compound; case; functional; remark; Zn 1s binding energy shift in the initial-state approximation, relative to the Zn mean in the pristine film [eV]; Zn 1s binding energy shift in the initial-state approximation, relative to the same atom without the defect [eV]
amorphous InGaZnO4; "Zn atom (bonded to 4 O; 3.88 Å from the defect) at interstitial H (charge -1; as a hydroxyl; nearest metals Zn at 2.4 Å, Zn at 2.5 Å, Ga at 2.5 Å, Ga at 2.5 Å and In at 2.8 Å)"; DFT (r2SCAN); "not checked against measurements; a learned potential made the glass; metals trap two of the electrons, and in HSE06 such forms are almost never as stable as charge +1; without the cell's charged background, about 0.2 eV higher per unit of positive charge; with the core hole its sign may differ"; -0.63; -0.21